NbNi₂ (#194) / DFT (PBEsol) / density of states within about 0.4 eV of the Fermi level 1.333 states/eV per atom
Ir₃SiO₈ (#71) / DFT (PBEsol) / density of states within about 0.4 eV of the Fermi level 0.395 states/eV per atom
Ni₈AuInSn₂ (#156) / DFT-LDA / density of states within about 0.4 eV of the Fermi level 0.861 states/eV per atom
La₈W₂Te₄SeS (#12), on the lattice of La8Sb2Te4SeS / optB88-vdW / density of states within about 0.4 eV of the Fermi level 0.794 states/eV per atom
Nb₂Sn₂S₇Se (#156) / DFT-LDA / density of states within about 0.4 eV of the Fermi level 0.501 states/eV per atom
Zr₂Fe₈SiGe₃ (#38), no spin / hybrid DFT (HSE06) / density of states within about 0.4 eV of the Fermi level 0.525 states/eV per atom / energy relative to the ferromagnetic start 1503 meV per Fe atom
RhAgP₂O₈ (#12), +3% biaxial strain in the (001) plane, other dimensions held / DFT (r2SCAN) (remark: doubtful) / density of states within about 0.4 eV of the Fermi level 0.445 states/eV per atom
Cu₂Bi₂O₇ (#12) / vdW-DF-cx / density of states within about 0.4 eV of the Fermi level 0.464 states/eV per atom
Zr3TaSe8 (R-3m) / OFR2 / density of states within about 0.4 eV of the Fermi level 0.336 states/eV per atom
Ti₂TaNbNi₂Al₁₀ (#139) / DFT (PBEsol) / density of states within about 0.4 eV of the Fermi level 0.776 states/eV per atom / spin polarisation near the Fermi level 2.26 % / shear modulus (Hill average) 75.39 GPa / Young's modulus (Hill average) 189.8 GPa / elastic constant C11 291.8 GPa / elastic constant C12 38.59 GPa
HfZrNb₆N₈ (#69) / DFT (r2SCAN) / density of states within about 0.4 eV of the Fermi level 0.425 states/eV per atom
V₃FeCo₄ (#139), at 2.5 GPa / DFT (r2SCAN) (remark: doubtful) / density of states within about 0.4 eV of the Fermi level 0.916 states/eV per atom / largest spin moment on one atom 2.348 μB
NbMoSi₂C₄ (#156) / DFT (PBEsol) / density of states within about 0.4 eV of the Fermi level 0.423 states/eV per atom
Mn₂RuGa (#123) / TM / density of states within about 0.4 eV of the Fermi level 0.628 states/eV per atom / largest spin moment on one atom 3.207 μB
Y5S6 (C2/m), +3.38% shear strain between [010] and [001] / DFT (PBEsol) / density of states within about 0.4 eV of the Fermi level 0.346 states/eV per atom / energy relative to the unstrained cell 3.853 meV/atom / shear stress 1.676 GPa
CaPdSn₄ (#63) / BLYP / density of states within about 0.4 eV of the Fermi level 0.450 states/eV per atom